At the r2SCAN meta-GGA level, a freestanding [110]-oriented nanowire, 0.78 nm in diameter, of NW$_{2}$ in I4$_{1}$/amd (24 atoms per unit cell, composition W$_{16}$N$_{8}$) (remark: partly reconstructed from the ideal cut; magnetic here, unlike the bulk, perhaps spuriously; functionals differ widely on its moments; its moments gain little, and may vanish with more k-points) shows a highest atom-resolved magnetic moment of 0.19 μB, a minimum local magnetic moment (negative if antiparallel to the largest) of -0.03 μB and a signed sum of atomic magnetic moments in the 24-atom cell of 0.36 μB.

According to HISS, F on O's site in amorphous In-Ga-Zn oxide (In:Ga:Zn = 1:4:1) (at an O site originally bonded to Ga at 1.85 Å, Ga at 1.90 Å, Ga at 2.13 Å, Zn at 2.20 Å) (remark: a learned potential made the glass; not checked against measurements; one site in one model) has a Fermi level, counted upwards from the conduction band minimum, at which the ion takes two electrons and parts into a neutral O vacancy and a distant ion (charge +1) of 0.19 eV.

According to rev-vdW-DF2, atomic H adsorbed on Si-terminated C54-TiSi2(111) precovered with 6.6 I per nm² (supercell area of 1.36 nm²) (remark: the surface itself rearranges) has a q$_{Bader}$(ads) of -0.66 e, an adsorption-induced work function change of -0.02 eV and an upper end of the adsorbate's harmonic vibrational spectrum of 1704 cm-1.

According to HSE06-D3//r2SCAN+rVV10, acetic acid adsorbed on bare β-Si3N4(10-10) (non-dissociative adsorption, θ = 0.76 nm⁻²) (remark: not checked against measurements; at best metastable, as a reacted form is lower in r2SCAN+rVV10; a bond of the surface opens) has an adsorbate binding energy E$_{b}$ (more negative = stronger binding) of -2.74 eV.